triclinic C₂₀H₂₀Cu₅N₆O₁₄ (P1̄); r²SCAN+rVV10; energy separation between the spin-up and spin-down valence band maxima 0.08 eV; fully spin-polarised energy range at the bottom of the conduction band 0.46 eV
tetragonal Ca₂FeIr₄Si₃ (P4̄m2); r²SCAN; ħω_p 2.17 eV; vF,rms 3.08 ×10⁵ m/s; ρ·λ 36.2 ×10⁻¹⁶ Ω m²; ωp,min 1.94 eV; maximum Drude plasma frequency 2.27 eV; ρλ product along the best axis 32.1 ×10⁻¹⁶ Ω m²
Li3Mn2ScSe6 (C2/m); r²SCAN; ΔHf -1.27 eV per atom
cubic LiScIn₂Cl₆ (Fm3̄m); HSE; calculated minimum direct band gap 4.31 eV; calculated band-gap energy (incl. SOC) 4.18 eV
rhombohedral TlNi₂IrO₆ (R3); r²SCAN+U; magnitude of ms(Ni) with SOC 1.63 μB; magnitude of ms(Ir) with SOC 0.68 μB; total spin moment (SOC included) 2.18 μB per formula unit
orthorhombic Sc₄CBiSb (Cmcm); r²SCAN; mean Sc Bader volume 12.1 Å^3; mean C Bader volume 16.8 Å^3; mean Bi Bader volume 42.5 Å^3; mean Sb Bader volume 42.1 Å^3
rhombohedral Sc₂MgHf (R3̄m); r²SCAN; ΔHf 0.03 eV per atom
orthorhombic LuScS₂Br₂ (Pmm2); r²SCAN+rVV10; Sc–S nearest-neighbor distance 2.59 Å; Lu–S nearest-neighbor distance 2.62 Å; Sc–Br nearest-neighbor distance 2.66 Å; Lu–Br nearest-neighbor distance 2.73 Å